Computed values

SnF$_4$(001) slab, reaction Sn(NH2)2* + F* + NH3(g) → Sn(NH2)3* + HF(g) at a top Sn atom (originally bonded to 6 F), surface area of 1.65 nm² per cell by HSE06-D3(BJ)//r2SCAN+rVV10 (remark: not checked against measurements) => reaction energy ΔE for taking up the ligand -0.01 eV
six-coordinated surface site of ScF$_3$(100), reaction ScI2* + F* + HI(g) → ScI3* + HF(g) at a top Sc atom (originally bonded to 6 F), surface area of 1.62 nm² per cell by RPBE//r2SCAN+rVV10 (remark: not checked against measurements; a state may be metastable) => reaction energy ΔE for taking up the ligand 1.66 eV
GaF$_3$(01$\bar{1}$2) with a single GaF$_3$ unit added, reaction Ga(HCOO)* + F* + HCOOH(g) → Ga(HCOO)2* + HF(g) at the added Ga atom (originally bonded to 6 F), surface area of 2.01 nm² per cell by HSE06-D3(BJ)//r2SCAN+rVV10 (remark: not checked against measurements; a state may be metastable) => reaction energy ΔE for taking up the ligand -0.60 eV
bare β-Ga2O3(010), reaction Ga(acnac)* + Hacnac(g) → Ga(acnac)2* + H* (on O) (acnac = 4-iminopent-2-en-2-olate) at a top Ga atom (originally bonded to 3 O), 1.37 nm² cell by rev-vdW-DF2//r2SCAN+rVV10 (remark: not checked against measurements; the surface is metastable, as it has a lower form) => reaction energy ΔE for taking up the ligand -1.83 eV
β-ZrF$_4$(100) with one extra ZrF$_4$ unit, reaction ZrH2* + F* + H2(g) → ZrH3* + HF(g) at the added Zr atom (originally bonded to 6 F), surface area of 1.54 nm² per cell by HSE06-D3(BJ)//r2SCAN+rVV10 (remark: not checked against measurements) => reaction energy ΔE for taking up the ligand 1.79 eV
α-AlF3(11-20), reaction Al* + F* + C2H6(g) → Al(C2H5)* + HF(g) at a top Al atom (originally bonded to 5 F), 1.39 nm² cell by r2SCAN+rVV10 (remark: not checked against measurements) => reaction energy ΔE for taking up the ligand 1.88 eV